Compound	Symmetry	System	Method	Result
ordered Zr0.5Ti0.5Se2	#10	isolated sheet, 1L	DFT (LDA)	formation energy -1.20 eV/atom
chalcopyrite AgGaTe2	-	Sn incorporated on the Ga sublattice, 1 in every 8 substituted	PET-OMat-S+D3(BJ) (machine-learned potential)	substitution energy E_sub 0.83 eV